Calculated properties

When a Ti₂Fe₃Sb₂(112̄0) slab in R3m (slab thickness = 4.2 Å) is calculated with GGA-PBEsol, the ionization potential is 4.16 eV.